Calculated properties

B1 PbSe, boron interstitial
functional: r²SCAN+rVV10
distance from the B atom to its nearest neighbour, Se (charge +3): 2.12 Å
distance from the B atom to its nearest neighbour, Se (charge +1): 2.06 Å